Calculated properties

Sn2S3Se in Cm, sheet, 1 layer by PBE+D3(BJ) => theoretical band gap 1.09 eV
RhAl, (110)-oriented slab, around 8 Å in thickness by DFT-PBEsol => theoretical band gap 0.00 eV
monoclinic Cd₅HgS₃Te₃ in Pm by DFT-PBEsol => theoretical band gap 0.00 eV
hafnon (HfSiO₄) by hybrid DFT (HSE06) => theoretical band gap 7.20 eV [measured: HfSiO4 (amorphous): band gap 6.0 eV]
zincblende CdS in F4̄3m, (110) facet, thickness t = 6.2 Å by DFT-PBEsol => theoretical band gap 1.74 eV [measured: bulk CdS (zincblende, F-43m): band gap 2.53 eV]
rhombohedral Mg₂AsCl in R3m, (112̄0) facet, thickness t = 8.7 Å by hybrid DFT (HSE06) => theoretical band gap 1.62 eV
tetragonal LaBiAl₂O₆ in P4₂/mcm by hybrid DFT (HSE06) => theoretical band gap 4.00 eV
NiAl2 in C2/m, (100) surface, 12.6 Å film by DFT-PBEsol => theoretical band gap 0.00 eV
rhombohedral K₂HCl in R3̄m, (112̄0) facet, thickness t = 6.4 Å by vdW-DF2 => theoretical band gap 3.04 eV
tetragonal HfCd in P4/nmm, (110) facet, thickness t = 8.6 Å by DFT-PBE => theoretical band gap 0.00 eV
trigonal Ga₂AlP₃ in P3m1, (112̄0) facet, thickness t = 3.9 Å by HSE06@PBE => theoretical band gap 2.78 eV
monoclinic Na₄Se₅S in Cm by HSE03 => theoretical band gap 1.27 eV
rhombohedral Ga₄AlP₅ in R3m, (112̄0) facet, thickness t = 7.7 Å by DFT-PBEsol => theoretical band gap 1.15 eV
AlTaO4 in C2/m, (100) surface, 11.6 Å film by revTPSS => theoretical band gap 4.06 eV
chalcopyrite NaPN₂, (110) facet, thickness t = 8.8 Å by DFT (LDA) => theoretical band gap 2.89 eV
BaCu2PAs in I4mm, (100) surface, 8.2 Å film by DFT (r2SCAN) => theoretical band gap 0.00 eV